{"compound": "cubic BaSrTaNbO₆", "space_group": "F-43m, #216", "method": "DFT (r2SCAN)", "remark": "doubtful: the cell and its end members may not have kept one structure", "ΔE_mix vs. Fm-3m Ba₂TaNbO₆ and Fm-3m Sr₂TaNbO₆ [meV per atom]": 3.862}